Computed values

## amorphous InGaZnO4, In atom (with a share of the trapped electrons; neighbours O at 2.09, 2.10, 2.23 and 2.37 Å; nearest metal In at 2.81 Å; 1.96 Å from the defect) at an O vacancy (charge 0; the missing O was bonded to 2 In and 1 Zn; nearest metals In at 1.7 Å, In at 2.0 Å, Zn at 2.6 Å, Ga at 3.4 Å and Ga at 3.7 Å)
LAK on r2SCAN geometries results
remark: such values missed their lab check, which had only other elements; a learned potential made the glass; the sign means little, as η is near 1
¹¹⁵In C_Q: -165 MHz
electric-field-gradient (EFG) asymmetry η: 0.99